First-principles data

At the PBE+U level, Mn2Al3Si3O11(OH)3 in P21/m shows a bulk modulus of 125 GPa.